Cl in place of one W atom 4.6 Å below the W(100) surface was studied in BEEF-vdW on rescaled rev-vdW-DF2 geometries (remark: the same calculation in rev-vdW-DF2 missed its lab check on pure metals), where its substitution energy of Cl for W (Cl referenced to gas-phase HCl minus ½ H2, W to solid W) equals 5.63 eV.
Within rev-vdW-DF2, C in place of one Ru atom in the top plane of the Ru(10-10) surface (C relaxes off the site) (remark: this method missed its lab check on pure metals) is found to have a ΔEf(C_Ru) vs. CH4(g) − 2 H2(g) and solid Ru of 2.41 eV and an E_seg (vs. equivalent site 4.6 Å deep, negative when this site is preferred) of -2.15 eV.
Within BEEF-vdW on rescaled rev-vdW-DF2 geometries, Mo_Si in TaSi2(10-12) (Si termination, depth 4.2 Å) (remark: the same calculation in rev-vdW-DF2 missed its lab check on pure metals) is found to have an E_sub (Mo replacing Si, solid Mo and Si as references) of 2.11 eV.
Within rev-vdW-DF2, Al/Sc-terminated Al3Sc(111) with one Sc atom 2.6 Å below the surface replaced by H (H sits at the side of the vacancy, whose formation is included) (remark: this method missed its lab check on pure metals; metastable, as the impurity lies lower away from the site) is found to have a substitution energy (H taken from gaseous ½ H2, Sc returned to solid Sc) of 2.43 eV and an E_seg (vs. equivalent site 4.9 Å deep, negative when this site is preferred) of -0.42 eV.
Within DFT-r2SCAN, Mo on Ta's site in amorphous Ru37Ta37N26 (mean over sites) (remark: not checked against measurements; a learned potential made the glass; only 2 sites gave a value) is found to have a substitution energy with bulk Mo and bulk Ta as reference states of 1.26 eV.
Ge_Si in ZrSi2(021) (Si termination, depth 0.4 Å) (axes c < a < b) was studied in RPBE on rescaled rev-vdW-DF2 geometries (remark: the same calculation in rev-vdW-DF2 missed its lab check on pure metals), where its E_sub (Ge replacing Si, solid Ge and Si as references) equals -0.31 eV and its E_seg (vs. equivalent site 5.3 Å deep, negative when this site is preferred) equals -0.43 eV.
substitutional In at a site 2.2 Å below the Ir(111) surface was studied in BEEF-vdW on rescaled rev-vdW-DF2 geometries (remark: the same calculation in rev-vdW-DF2 missed its lab check on pure metals), where its substitution energy of In for Ir (In referenced to gas-phase InH3 minus 3/2 H2, Ir to solid Ir) equals -1.51 eV and its E_seg (vs. equivalent site 4.4 Å deep, negative when this site is preferred) equals -0.29 eV.
amorphous Ir45Ta55 with one Ta atom replaced by Al (mean over sites) was studied in DFT-r2SCAN (remark: not checked against measurements; a learned potential made the glass; only 2 sites gave a value), where its substitution energy with bulk Al and bulk Ta as reference states equals -0.57 eV.